At the PET-OMat-S (machine-learned potential) level, In4GaSb5 (space group Imm2) shows a θ_D from the mean sound velocity of 188.8 K.

At the PBEsol+DMFT level, β-titanium(III) bromide (space group P6₃/mcm, no. 193) (at 3 gigapascals) shows a largest long-lived d-shell local moment in the paramagnetic state of 0.412 μB, a max. d-shell μ_inst of 1.442 μB and a QP mass enhancement of 1.428.

According to HSE12s, tetragonal BaMgN₂Rh₂ (space group P4/mmm, no. 123) (lattice fixed to that of CaMgRh₂N₂) has a computed band gap of 0.00 eV.

According to HSE, GeSi2 (space group P3m1) (-2.4% uniaxial strain along [0001]) has a computed band gap of 0.89 eV.